am-InGaZnO₄, H atom (neighbours Zn at 1.66 Å (which has 3 O), In at 2.03 Å (5 O); nearest O at 2.49 and 2.69 Å) at an O vacancy holding one H (charge -1; as H on metal; the missing O was bonded to 2 In and 2 Zn; nearest metals Zn at 1.6 Å, Zn at 2.2 Å, In at 2.3 Å, In at 2.6 Å and Zn at 3.1 Å) by r²SCAN (remark: such values missed their lab check, which had only other elements; a learned potential made the glass; it may ionize in a larger cell; metals trap two of the electrons, and in HSE06 such forms are almost never as stable as charge +1; includes a lasting rearrangement of the glass) => quadrupole coupling C_Q of ²H 0.046 MHz, field-gradient asymmetry η 0.67